At the GGA-PBEsol level, Co2AuSn2 in #156 (at 3 GPa) shows an atomic volume of 16 A^3/atom.
According to r²SCAN+D3(BJ)-ATM+SOC, LaAg4Ga2 in #139 has an atomic volume of 19 A^3/atom.
At the rev-vdW-DF2 level, K2CdGeSe4 in I-4 shows an atomic volume of 30 A^3/atom.
According to PET-OMat-S (machine-learned potential), Sc2InYN4 in #160 has an atomic volume of 13 A^3/atom.